First-principles data

formula; case; theory; remark; ground-state partial charge on O from Bader analysis [e]; O Bader charge (core-hole state, incl. hole charge) [e]
hydroxylated (-111) facet of m-HfO2 bearing 2.3 terminal and 2.3 bridging OH groups plus 2.3 adsorbed H2O per nm²; "surface O atom (bonded to H and Hf, and to Mo of the adsorbate; accepting an H bond from O; level with the adsorbate-free surface's top heavy atom) beside intact adsorbed MoO2Cl2, θ = 0.76 nm⁻²"; r2SCAN on r2SCAN+rVV10 geometries; a bond of the surface opens; -1.30; -1.00